Within transition-state theory with Eckart tunneling on PW6B95-D3(BJ)//ωB97X-D3(BJ), the gas-phase ligand exchange WCl6 + SiH2Cl2 → WHCl5 + SiHCl3 (remark: not checked against measurements) is found to have a common logarithm of the high-pressure limiting rate coefficient in cm³ molecule⁻¹ s⁻¹ at 100 °C of -26.9, a common logarithm of the high-pressure limiting rate coefficient in cm³ molecule⁻¹ s⁻¹ at 200 °C of -24.3, a common logarithm of the high-pressure limiting rate coefficient in cm³ molecule⁻¹ s⁻¹ at 300 °C of -22.6 and a common logarithm of the high-pressure limiting rate coefficient in cm³ molecule⁻¹ s⁻¹ at 400 °C of -21.4.

the gas-phase protolysis Ru(EtCp)(dmpd) + HCOOH → Ru(EtCp)(HCOO) + Hdmpd (Hdmpd: 2,4-dimethyl-1,3-pentadiene, dmpd: 2,4-dimethylpentadienyl) was studied in transition-state theory with Eckart tunneling on ωB97M-V//ωB97X-D3(BJ) (remark: this method missed its lab check on rates; part of the path wasn't followed, so the barrier may be higher), where its common logarithm of the high-pressure limiting rate coefficient in cm³ molecule⁻¹ s⁻¹ at 100 °C equals -24.9, its common logarithm of the high-pressure limiting rate coefficient in cm³ molecule⁻¹ s⁻¹ at 200 °C equals -22.8, its common logarithm of the high-pressure limiting rate coefficient in cm³ molecule⁻¹ s⁻¹ at 300 °C equals -21.4 and its common logarithm of the high-pressure limiting rate coefficient in cm³ molecule⁻¹ s⁻¹ at 400 °C equals -20.4.

Within transition-state theory with Eckart tunneling on r2SCAN-D4//ωB97X-D3(BJ), the gas-phase protolysis WH2Cp2 + HCOOH → WH(HCOO)Cp2 + H2 (remark: the same calculation in ωB97M-V missed its lab check on rates) is found to have a common logarithm of the high-pressure limiting rate coefficient in cm³ molecule⁻¹ s⁻¹ at 100 °C of -33.5, a common logarithm of the high-pressure limiting rate coefficient in cm³ molecule⁻¹ s⁻¹ at 200 °C of -29.3, a common logarithm of the high-pressure limiting rate coefficient in cm³ molecule⁻¹ s⁻¹ at 300 °C of -26.6 and a common logarithm of the high-pressure limiting rate coefficient in cm³ molecule⁻¹ s⁻¹ at 400 °C of -24.6.

Within transition-state theory with Eckart tunneling on CCSD(T)//ωB97X-D3(BJ), the gas-phase protolysis SiHCl3 + CH3CH(CH3)OH → SiCl3OCH(CH3)2 + H2 (remark: the same calculation in ωB97M-V missed its lab check on rates) is found to have a common logarithm of the high-pressure limiting rate coefficient in cm³ molecule⁻¹ s⁻¹ at 100 °C of -31.3, a common logarithm of the high-pressure limiting rate coefficient in cm³ molecule⁻¹ s⁻¹ at 200 °C of -28.1, a common logarithm of the high-pressure limiting rate coefficient in cm³ molecule⁻¹ s⁻¹ at 300 °C of -26.0 and a common logarithm of the high-pressure limiting rate coefficient in cm³ molecule⁻¹ s⁻¹ at 400 °C of -24.4.

the gas-phase reaction HfI4 + SiH(OSiH3)3 → Hf(Si(OSiH3)3)I3 + HI (second reactant: a molecular model of a hydride; surface modeled: silica) was studied in transition-state theory with Eckart tunneling on r2SCAN-D4//ωB97X-D3(BJ) (remark: not checked against measurements; another of the model's groups binds in the highest saddle, which may lie too low), where its common logarithm of the high-pressure limiting rate coefficient in cm³ molecule⁻¹ s⁻¹ at 100 °C equals -42.3, its common logarithm of the high-pressure limiting rate coefficient in cm³ molecule⁻¹ s⁻¹ at 200 °C equals -36.6, its common logarithm of the high-pressure limiting rate coefficient in cm³ molecule⁻¹ s⁻¹ at 300 °C equals -32.9 and its common logarithm of the high-pressure limiting rate coefficient in cm³ molecule⁻¹ s⁻¹ at 400 °C equals -30.2.

Within transition-state theory with Eckart tunneling on PW6B95-D3(BJ)//ωB97X-D3(BJ), the gas-phase reaction HfI4 + Si(NH2)(OSiH3)3 → Hf(NHSi(OSiH3)3)I3 + HI (second reactant: a molecular model of an amino group on oxide; surface modeled: silicon oxynitride) (remark: not checked against measurements; the pair has a much lower bound form, so the molecule may stay on the site instead; another of the model's groups binds in the highest saddle, which may lie too low) is found to have a common logarithm of the high-pressure limiting rate coefficient in cm³ molecule⁻¹ s⁻¹ at 100 °C of -18.1, a common logarithm of the high-pressure limiting rate coefficient in cm³ molecule⁻¹ s⁻¹ at 200 °C of -17.9, a common logarithm of the high-pressure limiting rate coefficient in cm³ molecule⁻¹ s⁻¹ at 300 °C of -17.8 and a common logarithm of the high-pressure limiting rate coefficient in cm³ molecule⁻¹ s⁻¹ at 400 °C of -17.6.

Within transition-state theory with Eckart tunneling on ωB97M-V//ωB97X-D3(BJ), the homogeneous gas-phase protolytic reaction between SiH2Cl2 and (CH3)2NNH2 producing SiH2ClNHN(CH3)2 and HCl (remark: this method missed its lab check on rates) is found to have a common logarithm of the high-pressure limiting rate coefficient in cm³ molecule⁻¹ s⁻¹ at 100 °C of -19.9, a common logarithm of the high-pressure limiting rate coefficient in cm³ molecule⁻¹ s⁻¹ at 200 °C of -18.9, a common logarithm of the high-pressure limiting rate coefficient in cm³ molecule⁻¹ s⁻¹ at 300 °C of -18.2 and a common logarithm of the high-pressure limiting rate coefficient in cm³ molecule⁻¹ s⁻¹ at 400 °C of -17.7.

gas-phase ligand exchange between MoO2Br2 and SiH2Cl2 to form MoH(O)2Br and SiHBrCl2 was studied in transition-state theory with Eckart tunneling on r2SCAN-D4//ωB97X-D3(BJ) (remark: not checked against measurements), where its common logarithm of the high-pressure limiting rate coefficient in cm³ molecule⁻¹ s⁻¹ at 100 °C equals -29.7, its common logarithm of the high-pressure limiting rate coefficient in cm³ molecule⁻¹ s⁻¹ at 200 °C equals -26.6, its common logarithm of the high-pressure limiting rate coefficient in cm³ molecule⁻¹ s⁻¹ at 300 °C equals -24.6 and its common logarithm of the high-pressure limiting rate coefficient in cm³ molecule⁻¹ s⁻¹ at 400 °C equals -23.2.

the gas-phase oxidative addition Mo(CH2CHCH2)Cp(CO) + CH3CH2I → Mo(CH2CHCH2)(C2H5)CpI(CO) was studied in transition-state theory with Eckart tunneling on PBE0-D3(BJ)//ωB97X-D3(BJ) (remark: the same calculation in ωB97M-V missed its lab check on rates; may be far slower at low pressure; backside and radical paths weren't searched), where its common logarithm of the high-pressure limiting rate coefficient in cm³ molecule⁻¹ s⁻¹ at 100 °C equals -23.3, its common logarithm of the high-pressure limiting rate coefficient in cm³ molecule⁻¹ s⁻¹ at 200 °C equals -21.8, its common logarithm of the high-pressure limiting rate coefficient in cm³ molecule⁻¹ s⁻¹ at 300 °C equals -20.7 and its common logarithm of the high-pressure limiting rate coefficient in cm³ molecule⁻¹ s⁻¹ at 400 °C equals -20.0.

Within transition-state theory with Eckart tunneling on PW6B95-D3(BJ)//ωB97X-D3(BJ), gas-phase silyl group transfer between ScCl3 and Si2H6 producing Sc(SiH3)Cl2 and SiH3Cl (remark: not checked against measurements) is found to have a common logarithm of the high-pressure limiting rate coefficient in cm³ molecule⁻¹ s⁻¹ at 100 °C of -27.1, a common logarithm of the high-pressure limiting rate coefficient in cm³ molecule⁻¹ s⁻¹ at 200 °C of -24.1, a common logarithm of the high-pressure limiting rate coefficient in cm³ molecule⁻¹ s⁻¹ at 300 °C of -22.3 and a common logarithm of the high-pressure limiting rate coefficient in cm³ molecule⁻¹ s⁻¹ at 400 °C of -21.1.

Within transition-state theory with Eckart tunneling on PW6B95-D3(BJ)//ωB97X-D3(BJ), gas-phase silyl group transfer between TiBr4 and SiHCl3 producing Ti(SiCl3)Br3 and HBr (remark: not checked against measurements) is found to have a common logarithm of the high-pressure limiting rate coefficient in cm³ molecule⁻¹ s⁻¹ at 100 °C of -40.6, a common logarithm of the high-pressure limiting rate coefficient in cm³ molecule⁻¹ s⁻¹ at 200 °C of -35.0, a common logarithm of the high-pressure limiting rate coefficient in cm³ molecule⁻¹ s⁻¹ at 300 °C of -31.2 and a common logarithm of the high-pressure limiting rate coefficient in cm³ molecule⁻¹ s⁻¹ at 400 °C of -28.6.

gas-phase ligand exchange between GeH4 and Zn(C2H5)2 to form GeH3CH2CH3 and ZnH(C2H5) was studied in transition-state theory with Eckart tunneling on PBE0-D3(BJ)//ωB97X-D3(BJ) (remark: not checked against measurements), where its common logarithm of the high-pressure limiting rate coefficient in cm³ molecule⁻¹ s⁻¹ at 100 °C equals -34.0, its common logarithm of the high-pressure limiting rate coefficient in cm³ molecule⁻¹ s⁻¹ at 200 °C equals -29.7, its common logarithm of the high-pressure limiting rate coefficient in cm³ molecule⁻¹ s⁻¹ at 300 °C equals -26.9 and its common logarithm of the high-pressure limiting rate coefficient in cm³ molecule⁻¹ s⁻¹ at 400 °C equals -24.9.

vapor-phase BH3 addition to WOF4 producing WH(BH2O)F4 was studied in transition-state theory with Eckart tunneling on CCSD(T)//ωB97X-D3(BJ) (remark: not checked against measurements; overstated, as the saddle lies below the reactants; may be far slower at low pressure; its basis overbinds saddles with such heavy atoms, so the barrier is probably too low), where its common logarithm of the high-pressure limiting rate coefficient in cm³ molecule⁻¹ s⁻¹ at 100 °C equals -14.9, its common logarithm of the high-pressure limiting rate coefficient in cm³ molecule⁻¹ s⁻¹ at 200 °C equals -14.5, its common logarithm of the high-pressure limiting rate coefficient in cm³ molecule⁻¹ s⁻¹ at 300 °C equals -14.2 and its common logarithm of the high-pressure limiting rate coefficient in cm³ molecule⁻¹ s⁻¹ at 400 °C equals -14.0.

the gas-phase reaction MoO2Br2 + SiCl(OSiH3)3 → MoO2BrCl + SiBr(OSiH3)3 (second reactant: a molecular model of a chloride; surface modeled: silica) was studied in transition-state theory with Eckart tunneling on PBE0-D3(BJ)//ωB97X-D3(BJ) (remark: not checked against measurements), where its common logarithm of the high-pressure limiting rate coefficient in cm³ molecule⁻¹ s⁻¹ at 100 °C equals -33.1, its common logarithm of the high-pressure limiting rate coefficient in cm³ molecule⁻¹ s⁻¹ at 200 °C equals -29.8, its common logarithm of the high-pressure limiting rate coefficient in cm³ molecule⁻¹ s⁻¹ at 300 °C equals -27.6 and its common logarithm of the high-pressure limiting rate coefficient in cm³ molecule⁻¹ s⁻¹ at 400 °C equals -26.0.

Within transition-state theory with Eckart tunneling on r2SCAN-D4//ωB97X-D3(BJ) (ωB97X-V for some structures), the gas-phase reaction MoOF4 + B(OH)(OSiH3)2 → Mo(OB(OSiH3)2)(OH)F4 (second reactant: a molecular model of boron's hydroxyl; surface modeled: silica) (remark: not checked against measurements) is found to have a common logarithm of the high-pressure limiting rate coefficient in cm³ molecule⁻¹ s⁻¹ at 100 °C of -27.2, a common logarithm of the high-pressure limiting rate coefficient in cm³ molecule⁻¹ s⁻¹ at 200 °C of -24.8, a common logarithm of the high-pressure limiting rate coefficient in cm³ molecule⁻¹ s⁻¹ at 300 °C of -23.2 and a common logarithm of the high-pressure limiting rate coefficient in cm³ molecule⁻¹ s⁻¹ at 400 °C of -22.0.

Rh(acac)(CO) + NH3 → RhH(acac)(NH2)(CO) (gas-phase oxidative addition) (acac: acetylacetonate) was studied in transition-state theory with Eckart tunneling on PBE0-D3(BJ)//ωB97X-D3(BJ) (remark: the same calculation in ωB97M-V missed its lab check on rates; may be far slower at low pressure; the pair may be trapped as a complex), where its common logarithm of the high-pressure limiting rate coefficient in cm³ molecule⁻¹ s⁻¹ at 100 °C equals -13.4, its common logarithm of the high-pressure limiting rate coefficient in cm³ molecule⁻¹ s⁻¹ at 200 °C equals -13.5, its common logarithm of the high-pressure limiting rate coefficient in cm³ molecule⁻¹ s⁻¹ at 300 °C equals -13.4 and its common logarithm of the high-pressure limiting rate coefficient in cm³ molecule⁻¹ s⁻¹ at 400 °C equals -13.4.

the gas-phase silylation Ru(C2H5)Cp(CO)2 + SiH4 → Ru(SiH3)Cp(CO)2 + C2H6 was studied in transition-state theory with Eckart tunneling on ωB97M-V//ωB97X-D3(BJ) (remark: not checked against measurements; part of the path wasn't followed, so the barrier may be higher), where its common logarithm of the high-pressure limiting rate coefficient in cm³ molecule⁻¹ s⁻¹ at 100 °C equals -35.7, its common logarithm of the high-pressure limiting rate coefficient in cm³ molecule⁻¹ s⁻¹ at 200 °C equals -30.9, its common logarithm of the high-pressure limiting rate coefficient in cm³ molecule⁻¹ s⁻¹ at 300 °C equals -27.7 and its common logarithm of the high-pressure limiting rate coefficient in cm³ molecule⁻¹ s⁻¹ at 400 °C equals -25.5.

the gas-phase reaction RuCp2 + SiH(OSiH3)3 → RuHCp + Si(OSiH3)3(cyclo[CHCHCHCHCH]) (second reactant: a molecular model of a hydride; surface modeled: silica) was studied in transition-state theory with Eckart tunneling on r2SCAN-D4//ωB97X-D3(BJ) (remark: not checked against measurements; in ωB97M-V at 300 °C it's limited by the products' separation, so only an upper bound), where its common logarithm of the high-pressure limiting rate coefficient in cm³ molecule⁻¹ s⁻¹ at 100 °C equals -53.4, its common logarithm of the high-pressure limiting rate coefficient in cm³ molecule⁻¹ s⁻¹ at 200 °C equals -43.6, its common logarithm of the high-pressure limiting rate coefficient in cm³ molecule⁻¹ s⁻¹ at 300 °C equals -37.2 and its common logarithm of the high-pressure limiting rate coefficient in cm³ molecule⁻¹ s⁻¹ at 400 °C equals -32.7.

Within transition-state theory with Eckart tunneling on ωB97M-V//ωB97X-D3(BJ), W(CO)5 + SiH2Cl2 → WH(SiHCl2)(CO)5 (gas phase, oxidative addition) (remark: this method missed its lab check on rates; overstated, as the saddle lies below the reactants; may be far slower at low pressure) is found to have a common logarithm of the high-pressure limiting rate coefficient in cm³ molecule⁻¹ s⁻¹ at 100 °C of -11.6, a common logarithm of the high-pressure limiting rate coefficient in cm³ molecule⁻¹ s⁻¹ at 200 °C of -12.3, a common logarithm of the high-pressure limiting rate coefficient in cm³ molecule⁻¹ s⁻¹ at 300 °C of -12.8 and a common logarithm of the high-pressure limiting rate coefficient in cm³ molecule⁻¹ s⁻¹ at 400 °C of -13.1.

the homogeneous gas-phase protolytic reaction between NbBr5 and HCOOH producing Nb(HCOO)Br4 and HBr was studied in transition-state theory with Eckart tunneling on r2SCAN-D4//ωB97X-D3(BJ) (remark: the same calculation in ωB97M-V missed its lab check on rates), where its common logarithm of the high-pressure limiting rate coefficient in cm³ molecule⁻¹ s⁻¹ at 100 °C equals -15.4, its common logarithm of the high-pressure limiting rate coefficient in cm³ molecule⁻¹ s⁻¹ at 200 °C equals -15.1, its common logarithm of the high-pressure limiting rate coefficient in cm³ molecule⁻¹ s⁻¹ at 300 °C equals -14.9 and its common logarithm of the high-pressure limiting rate coefficient in cm³ molecule⁻¹ s⁻¹ at 400 °C equals -14.7.

Within transition-state theory with Eckart tunneling on r2SCAN-D4//ωB97X-D3(BJ), the gas-phase reaction Hf(CH3O)(MeCp)2(CH3) + SiH3OH → Hf(OSiH3)(CH3O)(MeCp)2 + CH4 (second reactant: a molecular model of a lone silanol, in its smallest model; surface modeled: silica) (remark: not checked against measurements) is found to have a common logarithm of the high-pressure limiting rate coefficient in cm³ molecule⁻¹ s⁻¹ at 100 °C of -19.6, a common logarithm of the high-pressure limiting rate coefficient in cm³ molecule⁻¹ s⁻¹ at 200 °C of -19.0, a common logarithm of the high-pressure limiting rate coefficient in cm³ molecule⁻¹ s⁻¹ at 300 °C of -18.6 and a common logarithm of the high-pressure limiting rate coefficient in cm³ molecule⁻¹ s⁻¹ at 400 °C of -18.3.

gas-phase ligand exchange between GeH4 and SiH3N(CH3)2 to form GeH3N(CH3)2 and SiH4 was studied in transition-state theory with Eckart tunneling on r2SCAN-D4//ωB97X-D3(BJ) (remark: not checked against measurements), where its common logarithm of the high-pressure limiting rate coefficient in cm³ molecule⁻¹ s⁻¹ at 100 °C equals -32.7, its common logarithm of the high-pressure limiting rate coefficient in cm³ molecule⁻¹ s⁻¹ at 200 °C equals -28.7, its common logarithm of the high-pressure limiting rate coefficient in cm³ molecule⁻¹ s⁻¹ at 300 °C equals -26.1 and its common logarithm of the high-pressure limiting rate coefficient in cm³ molecule⁻¹ s⁻¹ at 400 °C equals -24.2.

the homogeneous gas-phase protolytic reaction between SiBr4 and HI producing SiBr3I and HBr was studied in transition-state theory with Eckart tunneling on ωB97M-V//ωB97X-D3(BJ) (remark: this method missed its lab check on rates), where its common logarithm of the high-pressure limiting rate coefficient in cm³ molecule⁻¹ s⁻¹ at 100 °C equals -38.6, its common logarithm of the high-pressure limiting rate coefficient in cm³ molecule⁻¹ s⁻¹ at 200 °C equals -33.1, its common logarithm of the high-pressure limiting rate coefficient in cm³ molecule⁻¹ s⁻¹ at 300 °C equals -29.5 and its common logarithm of the high-pressure limiting rate coefficient in cm³ molecule⁻¹ s⁻¹ at 400 °C equals -27.0.

gas-phase ligand exchange between VOCl3 and AlH3 to form VH(O)Cl2 and AlH2Cl was studied in transition-state theory with Eckart tunneling on r2SCAN-D4//ωB97X-D3(BJ) (remark: not checked against measurements; in ωB97M-V at 300 °C it's limited by collisions, so only an upper bound; overstated, as the saddle lies below the reactants; the pair may be trapped as a complex), where its common logarithm of the high-pressure limiting rate coefficient in cm³ molecule⁻¹ s⁻¹ at 100 °C equals -9.4, its common logarithm of the high-pressure limiting rate coefficient in cm³ molecule⁻¹ s⁻¹ at 200 °C equals -9.3, its common logarithm of the high-pressure limiting rate coefficient in cm³ molecule⁻¹ s⁻¹ at 300 °C equals -9.4 and its common logarithm of the high-pressure limiting rate coefficient in cm³ molecule⁻¹ s⁻¹ at 400 °C equals -9.7.

gas-phase silyl group transfer between InF3 and SiH4 producing In(SiH3)F2 and HF was studied in transition-state theory with Eckart tunneling on r2SCAN-D4//ωB97X-D3(BJ) (remark: not checked against measurements), where its common logarithm of the high-pressure limiting rate coefficient in cm³ molecule⁻¹ s⁻¹ at 100 °C equals -21.1, its common logarithm of the high-pressure limiting rate coefficient in cm³ molecule⁻¹ s⁻¹ at 200 °C equals -19.3, its common logarithm of the high-pressure limiting rate coefficient in cm³ molecule⁻¹ s⁻¹ at 300 °C equals -18.1 and its common logarithm of the high-pressure limiting rate coefficient in cm³ molecule⁻¹ s⁻¹ at 400 °C equals -17.1.

Within transition-state theory with Eckart tunneling on PW6B95-D3(BJ)//ωB97X-D3(BJ), gas-phase ligand exchange between NbCl5 and Al(CH3)3 to form Nb(CH3)Cl4 and Al(CH3)2Cl (remark: not checked against measurements; in ωB97M-V at 300 °C it's limited by collisions, so only an upper bound; overstated, as the saddle lies below the reactants) is found to have a common logarithm of the high-pressure limiting rate coefficient in cm³ molecule⁻¹ s⁻¹ at 100 °C of -9.5, a common logarithm of the high-pressure limiting rate coefficient in cm³ molecule⁻¹ s⁻¹ at 200 °C of -9.5, a common logarithm of the high-pressure limiting rate coefficient in cm³ molecule⁻¹ s⁻¹ at 300 °C of -9.7 and a common logarithm of the high-pressure limiting rate coefficient in cm³ molecule⁻¹ s⁻¹ at 400 °C of -10.2.

Within transition-state theory with Eckart tunneling on CCSD(T)//ωB97X-D3(BJ), the gas-phase reaction HF + Si(OH)(OSiH3)3 → H2O + SiF(OSiH3)3 (second reactant: a molecular model of a lone silanol; surface modeled: silica) (remark: not checked against measurements) is found to have a common logarithm of the high-pressure limiting rate coefficient in cm³ molecule⁻¹ s⁻¹ at 100 °C of -26.0, a common logarithm of the high-pressure limiting rate coefficient in cm³ molecule⁻¹ s⁻¹ at 200 °C of -23.6, a common logarithm of the high-pressure limiting rate coefficient in cm³ molecule⁻¹ s⁻¹ at 300 °C of -21.9 and a common logarithm of the high-pressure limiting rate coefficient in cm³ molecule⁻¹ s⁻¹ at 400 °C of -20.7.

Within transition-state theory with Eckart tunneling on PW6B95-D3(BJ)//ωB97X-D3(BJ), the homogeneous gas-phase protolytic reaction between GeCl4 and N2H4 producing GeCl3NHNH2 and HCl (remark: the same calculation in ωB97M-V missed its lab check on rates) is found to have a common logarithm of the high-pressure limiting rate coefficient in cm³ molecule⁻¹ s⁻¹ at 100 °C of -21.8, a common logarithm of the high-pressure limiting rate coefficient in cm³ molecule⁻¹ s⁻¹ at 200 °C of -20.2, a common logarithm of the high-pressure limiting rate coefficient in cm³ molecule⁻¹ s⁻¹ at 300 °C of -19.1 and a common logarithm of the high-pressure limiting rate coefficient in cm³ molecule⁻¹ s⁻¹ at 400 °C of -18.3.

Within transition-state theory with Eckart tunneling on ωB97M-V//ωB97X-D3(BJ), the gas-phase addition MoO2Br2 + H2 → Mo(OH)2Br2 (remark: not checked against measurements; needs a change of spin, so may be far slower; may be far slower at low pressure; a path in another spin may be far faster) is found to have a log10 k_HPL (singlet pathway, T = 100 °C, k in cm³/molecule/s) of -40.2, a log10 k_HPL (singlet pathway, T = 200 °C, k in cm³/molecule/s) of -35.4, a log10 k_HPL (singlet pathway, T = 300 °C, k in cm³/molecule/s) of -31.7 and a log10 k_HPL (singlet pathway, T = 400 °C, k in cm³/molecule/s) of -28.9.

Within transition-state theory with Eckart tunneling on r2SCAN-D4//ωB97X-D3(BJ), the gas-phase ligand exchange SiH2I2 + SiH2Cl2 → SiH2ClI + SiH2ClI (remark: not checked against measurements) is found to have a common logarithm of the high-pressure limiting rate coefficient in cm³ molecule⁻¹ s⁻¹ at 100 °C of -35.3, a common logarithm of the high-pressure limiting rate coefficient in cm³ molecule⁻¹ s⁻¹ at 200 °C of -30.9, a common logarithm of the high-pressure limiting rate coefficient in cm³ molecule⁻¹ s⁻¹ at 300 °C of -28.1 and a common logarithm of the high-pressure limiting rate coefficient in cm³ molecule⁻¹ s⁻¹ at 400 °C of -26.1.

Within transition-state theory with Eckart tunneling on PBE0-D3(BJ)//ωB97X-D3(BJ) (ωB97X-V for some structures), gas-phase silyl group transfer between NiCl2 and Si2H6 producing Ni(SiH3)Cl and SiH3Cl (remark: not checked against measurements) is found to have a common logarithm of the high-pressure limiting rate coefficient in cm³ molecule⁻¹ s⁻¹ at 100 °C of -19.0, a common logarithm of the high-pressure limiting rate coefficient in cm³ molecule⁻¹ s⁻¹ at 200 °C of -17.8, a common logarithm of the high-pressure limiting rate coefficient in cm³ molecule⁻¹ s⁻¹ at 300 °C of -17.0 and a common logarithm of the high-pressure limiting rate coefficient in cm³ molecule⁻¹ s⁻¹ at 400 °C of -16.4.

Within transition-state theory with Eckart tunneling on r2SCAN-D4//ωB97X-D3(BJ), the gas-phase addition WO2Cl2 + NH3 → WO(NH2)(OH)Cl2 (remark: not checked against measurements; may be far slower at low pressure) is found to have a common logarithm of the high-pressure limiting rate coefficient in cm³ molecule⁻¹ s⁻¹ at 100 °C of -21.7, a common logarithm of the high-pressure limiting rate coefficient in cm³ molecule⁻¹ s⁻¹ at 200 °C of -20.1, a common logarithm of the high-pressure limiting rate coefficient in cm³ molecule⁻¹ s⁻¹ at 300 °C of -18.9 and a common logarithm of the high-pressure limiting rate coefficient in cm³ molecule⁻¹ s⁻¹ at 400 °C of -18.1.